Simulation summary

1. 3C-carborundum, hydrogen interstitial defect (H_i), 3C structure, net charge -1, tetrahedral (T_d) configuration: PBEsol at r2SCAN's lattice mean separation of the defect's hydrogen atom from 4 neighbouring silicon atoms 1.819 Å